Computed values

Task: estimate the GGA-PBE result for the (001) surface plane of Ca2InN in Cmcm, No. 63 (d_slab = 10.0 Å).
Answer: γ_surf 0.58 J m-2

Task: estimate the GGA-PBEsol result for the (100) surface plane of MgGeO3 in C2/m, No. 12 (d_slab = 6.2 Å).
Answer: γ_surf 0.34 J m-2

Q: What does MACE-MPA-0 (machine-learned potential) give for the (110) surface plane of LaAlGe in I4_1md, No. 109 (d_slab = 7.7 Å)?
A: The γ_surf is 0.89 J m-2.

Task: estimate the GGA-PBE result for the (11-20) surface plane of Pb3CdTe4 in R-3m, No. 166 (d_slab = 6.7 Å) (remark: doubtful: it includes the strain energy of another functional's geometry).
Answer: γ_surf 0.35 J m-2

Q: What does r²SCAN give for the (001) surface of Ta2NbGe4Si2 in C222 (6.7 Å film)?
A: The γ_surf is 1.97 J m-2.

When Ag (Fm-3m) is measured, the mean surface energy is 1.13 J/m² (solid-vapor interface).
Task: estimate the EAM (force field) result for the (10-10) surface plane of 4H-Ag in P6_3/mmc, No. 194 (d_slab = 7.4 Å).
Answer: γ_surf 0.65 J m-2

Q: What does GGA-PBEsol give for the (010) surface plane of ordered Hf0.5Zr0.5O2 in P2_1/m, No. 11 (d_slab = 5.4 Å)?
A: The γ_surf is 1.70 J m-2.

Task: estimate the MACE-MPA-0 (machine-learned potential) result for the (101) surface plane of PdPb2 in I4/mcm, No. 140 (d_slab = 11.3 Å).
Answer: γ_surf 0.49 J m-2

In experiments on Si (Fd-3m), the surface energy is 1.24 J/m².
Task: estimate the r²SCAN result for the (001) surface plane of Si-II (d_slab = 9.8 Å) (remark: doubtful: it includes the strain energy of another functional's geometry).
Answer: γ_surf 0.95 J m-2

Task: estimate the GGA-PBE result for the (010) surface plane of MgZn2O3 in Imm2, No. 44 (d_slab = 19.4 Å) (remark: doubtful: it includes the strain energy of another functional's geometry).
Answer: γ_surf 0.98 J m-2

Q: What does PET-OMAD-S (machine-learned potential) give for the (100) surface plane of NaAg2SbS4 in I-42m, No. 121 (d_slab = 9.1 Å)?
A: The γ_surf is 0.31 J m-2.

Task: estimate the SCAN result for the (100) surface plane of Ge2Si5C in I-4, No. 82 (d_slab = 13.2 Å) (remark: doubtful: it includes the strain energy of another functional's geometry).
Answer: γ_surf 1.63 J m-2

In the lab, SiO2 (amorphous) shows a mean surface energy of 0.259 J/m² (296 K, surface in air, HF solution calorimetry).
Task: estimate the rigid-ion Morse (force field) result for the (001) surface plane of rutile-type SiO2 (d_slab = 12.1 Å).
Answer: γ_surf 2.40 J m-2

Q: What does r²SCAN give for the (001) surface of MgHf2O5 in Cmcm (15.5 Å film)?
A: The γ_surf is 1.93 J m-2.

Task: estimate the r²SCAN result for the (11-20) surface plane of ordered Hg0.5Zn0.5S0.5Se0.5 in R3m, No. 160 (d_slab = 4.1 Å) (remark: doubtful: it includes the strain energy of another functional's geometry).
Answer: γ_surf 0.25 J m-2

Q: What does AM05 give for the (110) surface plane of AgCdIn in Fmmm, No. 69 (d_slab = 4.7 Å) (remark: doubtful: it includes the strain energy of another functional's geometry)?
A: The γ_surf is 0.74 J m-2.